First-principles data

r²SCAN+rVV10 run on Ni6P2S (No. 189) finished: ρ_calc = 7.52 g/cm^3, ΔE vs. competing phases = 149 meV atom⁻¹, cohesive energy = 4.75 eV/atom, Fermi-level density of states = 0.66 per eV per atom